Simulation summary

| Crystal | Space group | Functional | Absorption threshold for vertical transitions at α = 1 μm⁻¹ [eV] | Calculated E_onset − Eg [eV] | Absorption threshold for vertical transitions at α = 10 μm⁻¹ [eV] | α_dir(589 nm) [per μm] | Ideal solar cell efficiency η (thickness L = 0.5 μm, direct absorption) [%] |
|---|---|---|---|---|---|---|---|
| perovskite CaSnO3 | - | r2SCAN shifted to the HSE06 gap | 4.41 | 0.22 | 4.88 | 0.00 | 0.0 |
| ThHfN2Se | P21/m | r2SCAN shifted to the HSE06 gap | 3.57 | 0.46 | 3.88 | 0.00 | 0.9 |
| CsKC4N6 | C2/c | r2SCAN shifted to the HSE06 gap | 6.19 | 0.57 | 6.49 | 0.00 | 0.0 |
| Na3CaIn3Cl8 | R-3m | r2SCAN+rVV10 shifted to the HSE06 gap | 3.64 | 0.54 | 3.70 | 0.00 | 0.6 |
| delafossite LuAgO2 | R-3m | r2SCAN shifted to the HSE06 gap | 4.40 | 0.90 | 4.62 | 0.00 | 0.0 |
| RbKNa2I4 | P2/m | r2SCAN+rVV10 shifted to the HSE06 gap | 4.80 | 0.02 | 5.65 | 0.00 | 0.0 |
| BiP5O14 | Pnma | r2SCAN shifted to the HSE06 gap | 7.08 | 0.06 | 7.13 | 0.00 | 0.0 |
| KHg2(SO3)Cl3 | Cmc21 | r2SCAN+rVV10 shifted to the HSE06 gap | 4.18 | 0.26 | 4.72 | 0.00 | 0.0 |